Computed values

Ba2AgB2O6 (C2/m), Si(B) defect, 1 in every 6 substituted
functional: HSE06
density of states within about 0.4 eV of the Fermi level: 0.006 states/eV per atom

CoNiCu (P4/nmm), (100) surface plane, 3.7 Å thick
functional: LDA
net magnetic moment: 0.79 μB/atom

TiIrCoAl (P4mm), Cu(Ir) defect, 1 in every 8 substituted
functional: vdW-DF2
density of states within about 0.4 eV of the Fermi level: 0.720 states/eV per atom

WVO4 (I41md)
functional: MACE-MPA-0 (machine-learned potential)
remark: doubtful: it relaxed to a cell whose proportions differ from the given one's by over 8%
volume: 11.5 Å³/atom

HfTaS2Se2 (C2/m), Br(S) defect, 1 in every 12 substituted
functional: HSE06+D3(BJ)
density of states within about 0.4 eV of the Fermi level: 0.186 states/eV per atom

WZn6 (Fm-3m), Ag substituting for Zn, 1 in 24
functional: PBEsol
substitution energy: 1.03 eV

chalcopyrite silver indium ditelluride, Hf(Ag) defect, 1 in every 10 substituted
functional: r²SCAN
remark: doubtful
substitution energy: 1.33 eV

Ba6AgN (R-3), neutral Ba vacancy, 32-atom cell, from the pure elements
functional: PBEsol
formation energy: 0.79 eV

Cu2Sn3 (P63/mmc), (0001) surface, 6.3 Å film
functional: r2SCAN+rVV10
density of states within about 0.2 eV of the Fermi level: 0.598 states/eV per atom

CaAg2AlS4 (I-42m), neutral Al vacancy, 32-atom cell, from the pure elements
functional: rMS-RPBEl
remark: doubtful: it includes the strain energy of another functional's geometry
formation energy: 5.19 eV

Ti6Bi2N (P-3m1), (0001) surface plane, 19.2 Å thick
functional: r2SCAN+rVV10+SOC
calculated band gap: 0.00 eV

Co3Ni2Si5 (P4/mmm)
functional: mBEEF
calculated band gap: 0.00 eV

Pd2AuCu2, (001) thin film, approximately 9 Å in thickness, {110}-oriented in the parent tetragonal frame, platinum in place of the outermost palladium
functional: HSE06
calculated band gap: 0.00 eV

V2MoMn (Pmma)
functional: mBEEF
remark: doubtful: it includes the strain energy of another functional's geometry
formation energy: -0.11 eV/atom

SnAt2, Al(Sn) defect in a sheet, 1 in every 12 substituted
functional: HSE06
electron affinity: 3.92 eV

Sr3Pd3Si (P-1), Si(i)^{0} defect, 28 atoms per supercell
functional: r2SCAN+D3(BJ)-ATM
density of states within about 0.4 eV of the Fermi level: 0.458 states/eV per atom